Simulation summary

When breaking of the Si-H bond of SiH<sub>3</sub>-H by OH⁻ ions accompanied by N(CH<sub>3</sub>)<sub>4</sub>⁺ in aqueous solution (1 M pre-complexed etchant, +3 explicit H2O, associative route) is calculated with PBE0-D3(BJ)/SMD//B3LYP-D4 (remark: this method missed its lab check; the change with temperature is unreliable; rough, as its top isn't a saddle), the log10 of the Eyring rate per bond in s⁻¹ (80 °C, 1 mol/L of preassociated etchant) is 4.8.

When Ce_Ti-doped cubic SrTiO<sub>3</sub> (Pm-3m) at 6.25% Ti-site occupancy (1.0×10^21 cm^-3) (periodic dopants in the neutral charge state, lattice vectors of the r2SCAN-relaxed undoped host, spin-orbit effects omitted) is calculated with r²SCAN (remark: not checked against measurements; forms that distort the whole host were lower), the shift on doping of the lowest level into which the conduction band edge splits is 0.057 eV, the spectral weight of the lowest level into which the conduction band edge splits is 77 %, the shift on doping of the second-lowest level into which the conduction band edge splits is 0.361 eV and the spectral weight of the second-lowest level into which the conduction band edge splits is 19 %.

We ran optB88-vdW//rev-vdW-DF2 on adsorbed Ta(CH<sub>3</sub>O)<sub>5</sub>(NH) on ε-TaN(10-11) (N termination) (remark: the same calculation in rev-vdW-DF2 missed its lab check) and found that its formation energy (against Ta(s), CH4(g), H2O(g), NH3(g) and H2(g)) is -4.08 eV.

When the aqueous oxidation of the Si-H bond of Si(OSiH3)(SiH3)2-H (a cluster model of silicon's native oxide) by H2SO5 (3 further explicit waters, etchant at 1 mol/L, its parts already together, one-step oxidation) is calculated with LC-ωPBE-D3(BJ)/SMD//B3LYP-D4 (remark: this method missed its lab check), the Gibbs energy barrier at 25 °C (largest rise from the reactants or any minimum reached first) is 145.7 kJ/mol and the log10 of the Eyring rate per bond in s⁻¹ (25 °C, 1 mol/L of preassociated etchant) is -12.7.

We ran HSE06 on r2SCAN+rVV10 geometries on polar Pca2₁ Hf<sub>0.5</sub>Zr<sub>0.5</sub>O<sub>2</sub> with anion-site N at 3.12% and charge-compensating O vacancies at 1.56% of the O sites (film orientation (111), biaxial strain -2%, one Hf<sub>16</sub>Zr<sub>16</sub>O<sub>61</sub>N<sub>2</sub> SQS, switching path: uniform, via Pbcm, oxygen through the cation planes) and found that its computed band gap (at the transition state) is 4.14 eV.

When an In atom (bonded to 6 O; 3.73 Å from the defect) at an O vacancy holding one H (charge -1; as H on metal; the missing O was bonded to 3 In and 1 Ga; nearest metals In at 2.0 Å, Ga at 2.1 Å, In at 2.2 Å, In at 2.2 Å and Zn at 3.3 Å) in amorphous indium gallium zinc oxide with an atomic ratio of In:Ga:Zn = 3:1:2 is calculated with r²SCAN (remark: not checked against measurements; a learned potential made the glass; it may ionize in a larger cell; metals trap two of the electrons, and in HSE06 such forms are almost never as stable as charge +1; without the cell's charged background, about 0.2 eV higher per unit of positive charge; with the core hole its sign may differ), the initial-state In 1s binding-energy shift (relative to its element's mean in the defect-free film) is -0.11 eV and the initial-state In 1s binding-energy shift (relative to the same atom without the defect) is -0.06 eV.

We ran ωB97M-V/SMD//B3LYP-D4 on the reaction in water in which H<sub>2</sub>O<sub>2</sub>, acting with the F⁻ anion, oxidizes the Ge–Si bond of Ge(OH)<sub>3</sub>-SiH<sub>3</sub> (a molecular model of SiGe) (+3 explicit H2O, [preassociated etchant] = 1 M, stepwise oxidation) (remark: this method missed its lab check) and found that its electronic energy of the reactant complex relative to the separated reactants is -56.1 kJ/mol, its electronic energy of the first transition state relative to the separated reactants (Si-F forms) is -25.5 kJ/mol, its electronic energy of the first intermediate relative to the separated reactants (with the bond whole) is -52.1 kJ/mol, its electronic energy of the second transition state relative to the separated reactants (Ge-Si breaks) is -33.0 kJ/mol, its electronic energy of the second intermediate relative to the separated reactants (with the bond broken and nothing in its place) is -80.1 kJ/mol and its electronic energy of the third transition state relative to the separated reactants (Si-O forms and H transfer) is -57.3 kJ/mol.

We ran HSE06 on r2SCAN geometries on an extra Ir atom in amorphous sp²-bonded BN (mean over cells' lowest sites) (remark: not checked against measurements; the glass is a bond-switching model; the guest binds to a flaw of the glass in some cells; an electronic state is unsure) and found that its transition level above valence band (+2/+1) is 0.65 eV.

We ran transition-state theory on r2SCAN+rVV10 on the reaction O-H* + InMe3 → O-InMe2* + CH4 (first ligand exchange) on hydroxylated m-HfO<sub>2</sub>(-111) (2.3 terminal OH, 2.3 bridging OH and 2.3 H<sub>2</sub>O per nm²) (cell cross-section 1.31 nm² parallel to the surface) (remark: this method missed its lab check on barriers; other bonds change too) and found that its log10 of the rate constant of crossing the barrier in s⁻¹ (from the adsorbed state, 100 °C) is 6.9, its log10 of the rate constant of crossing the barrier in s⁻¹ (from the adsorbed state, 200 °C) is 8.3, its log10 of the rate constant of crossing the barrier in s⁻¹ (from the adsorbed state, 300 °C) is 9.2 and its log10 of the rate constant of crossing the barrier in s⁻¹ (from the adsorbed state, 400 °C) is 9.8.

When a Ta-for-Ga substitution (TaGa) in gallium arsenide (charge state +2, free-carrier scattering neglected, defect concentration 1 × 10²⁰ cm⁻³) is calculated with PBEsol (partly with r2SCAN force constants) + T-matrix and Boltzmann transport (remark: the same calculation in r2SCAN missed its lab check on dopants that give free carriers; from a small supercell, whose images affect the defect strongly), the lattice thermal conductivity at 300 K (with only the defect's mass change) is 23.2 W/(m K).

We ran r²SCAN on a Zn atom (bonded to 4 O; 3.61 Å from the defect) at interstitial H (charge +1; as a hydroxyl; nearest metals Zn at 2.4 Å, Zn at 2.4 Å, Zn at 2.4 Å, Zn at 2.6 Å and In at 2.7 Å) in amorphous indium gallium zinc oxide with an atomic ratio of In:Ga:Zn = 1:1:4 (remark: such values missed their lab check; a learned potential made the glass; includes a lasting rearrangement of the glass) and found that its quadrupole coupling C_Q of ⁶⁷Zn is 21.6 MHz and its field-gradient asymmetry η is 0.39.

When C on N's site next to Mg on B's site in BN (F-43m) (charge -1, C3v symmetry) is calculated with RPBE at r2SCAN's lattice, the mean distance from C to 3 B neighbours (for the defect's C) is 1.529 Å.